Simulation summary

Hf-site P (PHf) in m-hafnium oxide (overall spin moment 0 μB when the defect charge is +1, 1 μB when it is 0, metastable arrangement when it is 0) was studied in DD-r2SCAN (remark: one charge is never the lowest (negative U); from an extrapolated curve; such values missed their lab check), where its reorganization energy in charge state 0, from the optimized geometry of charge state +1 equals 1.21 eV and its S (q = 0, from the q = +1 geometry) equals 39.

Within hybrid DFT (HSE06), Rh on Si's site in β-Si3N4 (P63/m) (net spin 0 μB at charge +1 and 1 μB at charge 0) (remark: such values missed their lab check) is found to have a reorganization energy in charge state +1, from the optimized geometry of charge state 0 of 0.67 eV, a S (q = +1, from the q = 0 geometry) of 13, an effective harmonic phonon energy of the q = +1 potential energy curve in the +1/0 configuration coordinate diagram of 41 meV, a reorganization energy in charge state 0, from the optimized geometry of charge state +1 of 0.73 eV, a S (q = 0, from the q = +1 geometry) of 14 and an effective harmonic phonon energy of the q = 0 potential energy curve in the +1/0 configuration coordinate diagram of 43 meV.